NiMgGa (space group Amm2, no. 38); PBEsol; density of states within about 0.2 eV of the Fermi level: 0.463 states/eV per atom; shear modulus (Hill average): 42.82 GPa; Young's modulus (Hill average): 110.4 GPa; Poisson's ratio (Hill average): 0.289; longitudinal speed of sound in a polycrystal: 5.242 km/s; transverse speed of sound in a polycrystal: 2.857 km/s
CaNiAgSi2 (space group I-4m2); r2SCAN; density of states within about 0.2 eV of the Fermi level: 0.503 states/eV per atom
TiGe (space group P213); PBEsol; density of states within about 0.2 eV of the Fermi level: 0.966 states/eV per atom
SrIrZnGa (space group R3m, no. 160); LDA; density of states within about 0.2 eV of the Fermi level: 0.573 states/eV per atom; mean Fermi velocity: 4.304 10⁵ m/s
RhAl2 (space group Cmcm, no. 63); r2SCAN+SOC; density of states within about 0.2 eV of the Fermi level: 0.258 states/eV per atom
TiMoN2 (space group I41/amd); PBEsol; density of states within about 0.2 eV of the Fermi level: 0.589 states/eV per atom
ordered Ti0.25Hf0.25Zr0.5 (space group P4/mmm, no. 123), lattice fixed to that of ScHfZr2; mBEEF; density of states within about 0.2 eV of the Fermi level: 1.664 states/eV per atom; mean Fermi velocity: 3.497 10⁵ m/s
HfCoNiSi3 (space group R3m, no. 160); r2SCAN-L; density of states within about 0.2 eV of the Fermi level: 0.331 states/eV per atom
RhAg4 (space group I4/m), -2.4% uniaxial strain along [001]; BLYP; density of states within about 0.2 eV of the Fermi level: 0.499 states/eV per atom; energy relative to the unstrained cell: 1.151 meV/atom; uniaxial stress, positive in tension: -0.820 GPa
Sr2Cd2SiGe (space group P4mm, no. 99), lattice fixed to that of Sr2Mg2SiGe; LDA; density of states within about 0.2 eV of the Fermi level: 0.213 states/eV per atom
Fe3CoNi2 (space group Pmmm, no. 47); LDA (VWN); density of states within about 0.2 eV of the Fermi level: 1.151 states/eV per atom; spin polarisation near the Fermi level: -8.72 %; largest spin moment on one atom: 2.447 μB
LaIr2GeSi (space group I4mm, no. 107); AM05; density of states within about 0.2 eV of the Fermi level: 0.392 states/eV per atom
Hf2GaO (space group R3m, no. 160), lattice fixed to that of Ti2GaO; vdW-DF3-opt1; density of states within about 0.2 eV of the Fermi level: 0.840 states/eV per atom; mean Fermi velocity: 2.394 10⁵ m/s
Nb3Mo (space group Fm-3m, no. 225); LDA; density of states within about 0.2 eV of the Fermi level: 0.994 states/eV per atom; mean Fermi velocity: 6.121 10⁵ m/s
Sc3Zn2Ga (space group P-3m1); LDA; density of states within about 0.2 eV of the Fermi level: 0.823 states/eV per atom
ZrNi2Cu (space group I4/mmm, no. 139); HSE06; density of states within about 0.2 eV of the Fermi level: 0.318 states/eV per atom; mean Fermi velocity: 5.851 10⁵ m/s
MgLaNi2P2 (space group P-3m1, no. 164), under biaxial strain of -1.5% in the (11-20) plane, other dimensions fixed; PBEsol; density of states within about 0.2 eV of the Fermi level: 0.457 states/eV per atom; energy relative to the unstrained cell: 6.383 meV/atom; mean in-plane stress, positive in tension: -4.618 GPa
Fe3Ni2 (space group C2/m); PBEsol+SOC; density of states within about 0.2 eV of the Fermi level: 1.143 states/eV per atom; largest spin moment on one atom: 2.503 μB; largest orbital moment on one atom, in size: 0.049 μB [lab value: Fe0.6Ni0.4 (alloy, Fm-3m): ordered moment = 2.44 μB (polycrystal, for Fe, 298 K, disordered, neutron scattering)]
BaCrF6 (space group R-3m); r2SCAN+rVV10 (remark: doubtful: the run may have ended in a false, metastable or unconverged electronic or spin state); density of states within about 0.2 eV of the Fermi level: 0.626 states/eV per atom
Mg3RhGa2 (space group Immm, no. 71); mTASK; density of states within about 0.2 eV of the Fermi level: 0.402 states/eV per atom
Pd3Sn (space group I4/mmm, no. 139), lattice fixed to that of Ni3Sn; optB88-vdW; density of states within about 0.2 eV of the Fermi level: 0.274 states/eV per atom; mean Fermi velocity: 9.410 10⁵ m/s
HfWGaC (space group P-3m1); r2SCAN; density of states within about 0.2 eV of the Fermi level: 0.323 states/eV per atom
Fe5SiAs (space group P4/mmm, no. 123), under biaxial strain of -3% in the (001) plane, other dimensions fixed; HSE06; density of states within about 0.2 eV of the Fermi level: 0.324 states/eV per atom; spin polarisation near the Fermi level: -10.96 %; largest spin moment on one atom: 2.667 μB
CrAg3S4 (space group P-43m, no. 215), lattice fixed to that of CrAg3Se4; BLYP; density of states within about 0.2 eV of the Fermi level: 0.594 states/eV per atom; spin polarisation near the Fermi level: 54.51 %; largest spin moment on one atom: 1.349 μB
Ga2Se2Te (space group Immm, no. 71), lattice fixed to that of Sc2Se2Te; r2SCAN+SOC; density of states within about 0.2 eV of the Fermi level: 0.516 states/eV per atom
Li2Ni3Si (space group R-3m, no. 166); r2SCAN; density of states within about 0.2 eV of the Fermi level: 0.434 states/eV per atom
Y3Co2Zn (space group P4/mmm); HISS; density of states within about 0.2 eV of the Fermi level: 0.487 states/eV per atom; spin polarisation near the Fermi level: 21.85 %; largest spin moment on one atom: 1.673 μB
TaRu (space group P4/nmm); AM05; density of states within about 0.2 eV of the Fermi level: 0.887 states/eV per atom; mean Fermi velocity: 3.149 10⁵ m/s
HfNb2WP4 (space group Pmm2, no. 25); r2SCAN+SOC; density of states within about 0.2 eV of the Fermi level: 0.320 states/eV per atom
TaNb2W2Mo (space group Cmmm, no. 65); HSE06; density of states within about 0.2 eV of the Fermi level: 0.606 states/eV per atom
ZrTi2SSe5 (space group P3m1, no. 156); r2SCAN+D3(BJ); density of states within about 0.2 eV of the Fermi level: 0.151 states/eV per atom
CaYIr4 (space group F-43m, no. 216); r2SCAN+SOC; density of states within about 0.2 eV of the Fermi level: 0.879 states/eV per atom